r²SCAN gives AsOYZn [P4/nmm] an effective mass of conduction electrons within the a–b plane of 0.51 m_e and an electron effective mass along the c axis of 0.95 m_e.

r2SCAN+rVV10 shifted to the HSE06 gap predicts that BaMgSe₄Si [P2₁/m] has a RI (long-wavelength limit) of 2.37, a high-frequency dielectric constant of 5.62, an optical constant n at 589 nm of 2.50, a long-wavelength Δn of 0.070, a double refraction for 589 nm light of 0.068 and an absorption threshold for vertical transitions at α = 1 μm⁻¹ of 3.36 eV.

r2SCAN+rVV10 gives FeInO [P4/mmm] an occupation n_3d per Fe atom of 6.2, a centroid of the occupied Fe 3d PDOS (EF = 0) of -4.05 eV, an occupation n_5s per In atom of 1.2, a centroid of the occupied In 5s PDOS (EF = 0) of -5.49 eV, an occupation n_5p per In atom of 1.8 and a centroid of the occupied In 5p PDOS (EF = 0) of -3.29 eV.

r²SCAN gives CoLa₃Sn [P1̄] a Fermi-level DOS including spin-orbit effects of 0.81 per eV per atom.

r²SCAN gives Cr₃FeZr₂ [Amm2] a principal EFG component Vzz at the Fe site of 3.82 ×10²¹ V/m² and an asymmetry parameter of the electric field gradient at Fe of 0.90.

r²SCAN predicts that LaPt3P [P4mm] has a Bader partial charge averaged over La sites of 1.72 e, a Bader partial charge averaged over Pt sites of -0.58 e and a Bader partial charge averaged over P sites of 0.03 e.

r2SCAN shifted to the HSE06 gap predicts that sternbergite (AgFe2S3) [Cmce] has a na(589 nm) of 3.41, a refractive index along the b axis at 589 nm of 3.33 and a c-axis refractive index at 589 nm of 3.03.

r²SCAN predicts that Cu₂RhS₂Se [C2/m] has a L* (CIELAB colour) of 72, a color coordinate a* of -3, a b* (CIELAB color) of 4 and a C* value in CIELAB color space of 5.

r2SCAN+U+rVV10 predicts that F₅MoN₂ [Immm] has a mean-field estimate of the ordering temperature of 71 K, a Curie-Weiss temperature θCW of -71 K, a magnon energy bandwidth of 36 meV and a maximum spin-wave velocity of 22 km s⁻¹.

HSE gives BaIn₂P₂ [P6₃/mmc] a calculated band gap Eg of 0.79 eV.

r²SCAN gives Ag2Zn2Mo3O12 [P1] an occupation n_2p per O atom of 4.9 and a barycentre of the filled part of the O 2p band referenced to the valence band edge Ev of -3.55 eV.

r²SCAN gives BaO₉S₃ [P2₁] an electron effective mass for density of states calculations of 11 m_e, a conduction band effective density of states Nc at 300 K of 9.3e+20 cm^-3, a splitting between the lowest and second-lowest conduction bands of 0.00 eV, a mh* of 44 m_e, a valence-band density-of-states effective mass of 21 m_e and an effective density of states in the valence band at 300 K of 2.4e+21 cm^-3.

r²SCAN gives Ba₂CuSn₄Zn₃ [P4̄m2] an occupation n_5s per Sn atom of 1.7, a centroid of the occupied Sn 5s PDOS (EF = 0) of -7.25 eV, an occupation n_5p per Sn atom of 3.6 and a centroid of the occupied Sn 5p PDOS (EF = 0) of -2.43 eV.

r²SCAN predicts that Cu₅Mg₃ [P4/mmm] has a Fermi-level DOS projected onto Cu 3d orbitals (per eV per Cu atom) of 0.068.

r2SCAN+U gives CrF₆TlZn [P312] an average chromium spin moment with its induced spin polarisation included of 3 Bohr magnetons.

r²SCAN predicts that Al₅IrMg [P4/mmm] has an unscreened plasma frequency of 4.84 eV, a root-mean-square Fermi velocity of 7.23 ×10⁵ m/s, a ρλ of 16.6 ×10⁻¹⁶ Ω m², a plasma frequency along the direction where it is lowest of 4.74 eV, a maximum Drude plasma frequency of 5.04 eV and a resistivity × MFP along the best axis of 14.5 ×10⁻¹⁶ Ω m².